Computed values

formula & symmetry & case & method & remark & result \\
\hline
Sn2BiSbSe5 & Cm & - & HISS & - & atomic volume 29.7 A^3/atom \\
In2Ga2BAs5 & I-4m2 & - & r²SCAN & - & lowest optical-branch frequency at the BZ center (negative for an imaginary mode) 46.20 cm-1 \\
Fe & No. 225 & external pressure of 7.5 GPa & PBEsol+DMFT & - & largest long-lived d-shell local moment in the paramagnetic state 0.554 μB; maximum instantaneous local moment of a d shell 1.890 μB; effective mass enhancement 1.815 \\
InGaAlP2As & Cm & - & r²SCAN & - & atomic volume 22.9 A^3/atom \\
SrRuHgH$_6$ & No. 160 & - & GGA-PBEsol & - & atomic volume 11.0 A^3/atom \\
orthorhombic PtSi & No. 62 & -1.5% equibiaxial strain in (100) & GGA-PBEsol & without LO-TO splitting & highest-frequency Γ mode without LO–TO splitting 411 cm-1 \\
RbKBi$_2$F$_8$ & No. 12 & - & GGA-PBEsol & - & ΔE$_f$ -2.58 eV per atom \\
CsRbLi$_4$Br$_6$ & No. 12 & - & GGA-PBEsol & - & lowest optical-branch frequency at the BZ center (negative for an imaginary mode) 29.07 cm-1; average electronic part of the relative permittivity 3.069; n$_∞$ (orientational average) 1.752 \\
TaPd$_2$ & No. 71 & -1.5% equibiaxial strain in (100) & HSE & without LO-TO splitting & highest-frequency Γ mode without LO–TO splitting 220 cm-1 \\
Na$_2$TlPO$_4$ & No. 121 & - & DD-r2SCANH & - & calculated direct band gap 6.095 eV \\
TiP$_2$S$_6$ & No. 146 & - & rVV10 & - & electron band mass 1.71 m₀ \\
Hf4AsC2S & P-6m2 & - & BEEF-vdW & - & atomic volume 15.4 A^3/atom \\
CuYIn & No. 194 & - & r²SCAN & - & Debye temperature from elastic constants 300.6 K \\
Nb$_3$Ru & No. 225 & - & r²SCAN & - & D(E) averaged from about 0.2 eV below to about 0.2 eV above E$_F$ 0.539 states/eV per atom; avg. Fermi velocity v$_F$ 5.388 10⁵ m/s; direction-averaged Drude plasma frequency 5.868 eV; mean ρ$_0$ × λ over crystal directions 9.809 10⁻¹⁶ Ω m²; total-energy difference E − E_P4/mmm 13.12 meV atom⁻¹ \\
Na$_3$Ag$_2$AuF$_6$ & No. 12 & -0.8% equibiaxial strain in (001) & SevenNet-0 (machine-learned potential) & - & total energy per atom referenced to zero strain 0.277 meV atom⁻¹; mean in-plane normal stress in the tension-positive convention -0.337 GPa \\
SrCuGe & No. 194 & +0.8% equibiaxial strain in (11-20) & r²SCAN & - & lowest optical-branch frequency at the BZ center (negative for an imaginary mode) 66.84 cm-1 \\
NiCuAg$_3$ & No. 8 & external pressure of 4 GPa & AM05 & - & D(E) averaged from about 0.2 eV below to about 0.2 eV above E$_F$ 0.433 states/eV per atom \\
PdNi$_2$Ga & No. 123 & -1.6% equibiaxial strain in (110) & MS-PBEl & - & atomic volume 12.1 A^3/atom \\
K2YRuO6 & Fm-3m & - & LDA & - & D(E) averaged from about 0.2 eV below to about 0.2 eV above E$_F$ 0.376 states/eV per atom \\
CaLa$_2$Hg$_3$ & No. 123 & - & GGA-PBEsol & without LO-TO splitting & highest-frequency Γ mode without LO–TO splitting 156 cm-1 \\
MgHg2ZnTe4 & R3m & - & GGA-PBEsol & - & lowest optical-branch frequency at the BZ center (negative for an imaginary mode) 18.15 cm-1 \\
Mo3In & P4/mmm & - & r2SCAN+SOC & - & D(E) averaged from about 0.2 eV below to about 0.2 eV above E$_F$ 0.598 states/eV per atom; avg. Fermi velocity v$_F$ 3.412 10⁵ m/s \\
Mg$_3$Sc$_2$Ru & No. 123 & - & PET-OMat-S (machine-learned potential) & - & lowest optical-branch frequency at the BZ center (negative for an imaginary mode) 97.26 cm-1 \\
Ti2Zn2Sn & Cmmm & - & r2SCAN+rVV10+SOC & - & D(E) averaged from about 0.2 eV below to about 0.2 eV above E$_F$ 0.656 states/eV per atom \\